First-principles data

Formula, Symmetry, Theory, Result
orthorhombic MgPbSnSr3, "Pmc21, no. 26", r²SCAN with spin-orbit coupling, spin splitting at the valence edge in r2SCAN 70 meV; Rashba coefficient of the valence edge in r2SCAN 1.78 eV Å; share of the valence edge's spins on one axis in r2SCAN 89 %; spin splitting at the conduction edge in r2SCAN 87 meV; Rashba coefficient of the conduction edge in r2SCAN 2.47 eV Å
hexagonal F6ThTl2, "P-62m, no. 189", r²SCAN with spin-orbit coupling, spin splitting at the valence edge in r2SCAN 0.000 meV; Rashba coefficient of the valence edge in r2SCAN 0.00 eV Å; spin splitting at the conduction edge in r2SCAN 0.000 meV; Rashba coefficient of the conduction edge in r2SCAN 0.00 eV Å; valley splitting of the valence edge in r2SCAN 0.000 meV
cubic GeIrTa, "F-43m, no. 216", r²SCAN with spin-orbit coupling, spin splitting at the valence edge in r2SCAN 43 meV; Rashba coefficient of the valence edge in r2SCAN 0.38 eV Å; spin splitting at the conduction edge in r2SCAN 0.000 meV; Rashba coefficient of the conduction edge in r2SCAN 0.01 eV Å; valley splitting of the valence edge in r2SCAN 0.000 meV
tetragonal Bi2F2SSe, "P4/nmm, no. 129", r²SCAN with spin-orbit coupling, spin splitting at the valence edge in r2SCAN 0.000 meV; Rashba coefficient of the valence edge in r2SCAN 0.00 eV Å; spin splitting at the conduction edge in r2SCAN 0.000 meV; Rashba coefficient of the conduction edge in r2SCAN 0.00 eV Å; valley splitting of the valence edge in r2SCAN 0.000 meV
cubic Cs2Pt3Ra2, "I213, no. 199", r²SCAN with spin-orbit coupling, spin splitting at the valence edge in r2SCAN 32 meV; Rashba coefficient of the valence edge in r2SCAN 0.35 eV Å; share of the valence edge's spins on one axis in r2SCAN 99 %; overall share of the valence edge's spins on one axis in r2SCAN 33 %; spin splitting at the conduction edge in r2SCAN 96 meV
monoclinic Cl2InTl, "P21/m, no. 11", r²SCAN with spin-orbit coupling, spin splitting at the valence edge in r2SCAN 0.000 meV; Rashba coefficient of the valence edge in r2SCAN 0.00 eV Å; spin splitting at the conduction edge in r2SCAN 0.000 meV; Rashba coefficient of the conduction edge in r2SCAN 0.00 eV Å; valley splitting of the valence edge in r2SCAN 0.000 meV